DFT results

formula, system, functional, remark, ¹⁷O C_Q [MHz]
a-InGaZnO4 model prepared by cooling at 270 K/ps, "O atom (bonded to 3 In and 1 Ga; 2.39 Å from the defect) at an O vacancy (charge +2; the missing O was bonded to 1 In and 2 Ga; nearest metals Ga at 2.1 Å, In at 2.2 Å, Ga at 2.4 Å, Zn at 3.0 Å and Ga at 3.0 Å)", HSE06 on r2SCAN geometries, such values missed their lab check; a learned potential made the glass; includes a lasting rearrangement of the glass, -1.80